DFT results

r2SCAN predicts that rhombohedral Ca₃NiCu₈ (#166) has a plasma frequency of 4.85 eV, a rms Fermi velocity of 5.49 ×10⁵ m/s, a resistivity times mean free path of 12.4 ×10⁻¹⁶ Ω m², a lowest plasma frequency of 4.50 eV, a highest plasma frequency of 5.49 eV and a resistivity times mean free path along best axis of 9.34 ×10⁻¹⁶ Ω m².

r2SCAN+rVV10 gives monoclinic ZrNbTe₄ (#10) a field gradient Vzz (Zr) of -5.95 ×10²¹ V/m², a field gradient's asymmetry (Zr) of 0.25, a quadrupole coupling size (Zr) of 25.3 MHz, a highest NQR line (Zr) of 7.51 MHz, a field gradient Vzz (Nb) of -6.72 ×10²¹ V/m² and a field gradient's asymmetry (Nb) of 0.33.

r2SCAN+rVV10 predicts that orthorhombic AgAsSe (#62) has an interband ε2 (0.5 eV) of 3.9, an interband ε2 (0.75 eV) of 3.9, an interband ε2 (1 eV) of 4.4, an interband ε2 (1.25 eV) of 5.8, an interband ε2 (1.5 eV) of 5.8 and an interband ε2 (2 eV) of 6.3.

r2SCAN+U predicts that La2MgCrO6 (C2/m) has a mean spins with what they induce (Cr) of 2 μB.

r2SCAN predicts that rhombohedral LiCa₃SbO₆ (#167) has a bulk over shear modulus of 1.76, a longitudinal sound speed of 6.48 km/s, a transverse sound speed of 3.68 km/s, a mean sound speed of 4.09 km/s, a Debye temperature of 525 K and a minimum lattice thermal conductivity of 1.4 W/(m K).

r2SCAN gives La2InSbO7 (Imma) a mean Bader charge (La) of 2.17 e, a mean Bader charge (In) of 1.99 e, a mean Bader charge (Sb) of 3.04 e and a mean Bader charge (O) of -1.34 e.

r2SCAN+U shifted to the HSE06 gap predicts that cubic KU₂O₆ (#216) has an onset of direct absorption at 10 per μm of 4.48 eV, a direct absorption at 589 nm of 0.00 per μm and an efficiency of an ideal solar cell 0.5 μm thick by direct absorption of 0.3 %.

r2SCAN+rVV10 gives orthorhombic Rb₂NaInBi₂ (#72) a nearest neighbours (In–Bi) of 3.00 Å, a nearest neighbours (Na–Bi) of 3.24 Å and a nearest neighbours (Rb–Bi) of 3.72 Å.